Simulation summary

Ni₅EuAs₃ (space group Cmcm) by r2SCAN meta-GGA -> DOS at the Fermi level 0.56 per eV per atom